Compound; Space group; Method; Average Bi-site bond length (first coordination sphere) [angstrom]
monoclinic Bi₄Mg₂Sr₃; C2/m, no. 12; r²SCAN; 2.980